When AlInN2 in P-4m2 is calculated with r2SCAN+D4, the excess enthalpy over a mechanical mixture of F-43m InN and F-43m AlN is 63.47 meV atom⁻¹.